First-principles data

1. dissociation of adsorbed CH3CH(CH3)OH into adsorbed CH3C(CH3)OH and H on I-precovered Mo(110) (5.3 I atoms per nm²), 1.12 nm² of surface per periodic cell: RPBE//rev-vdW-DF2 (remark: the layer rearranges into a higher form than its reference, and a lower one may exist; the reactant is unbound in this method, so this means little) barrier height from the adsorbed reactant to the transition state 2.12 eV